| Crystal | Case | Method | Remark | Total-energy difference E_2nd layer − E_6th layer [eV] | E(layer 4) − E(layer 6) [eV] |
|---|---|---|---|---|---|
| H-covered GaN(000-1) surface | neutral Sc atom on Ga's site, θ(H) = 3/4, in-plane cell area 1.05 nm² | HSE06-D3(BJ)//r2SCAN+rVV10 | r2SCAN+rVV10 missed its lab check | 0.07 | -0.10 |
| clean InAs (111)B substrate with the (2×2) surface structure | neutral Zn atom on In's site, 1.92 nm² surface cell | r2SCAN+rVV10 | this method missed its lab check | 0.05 | 0.05 |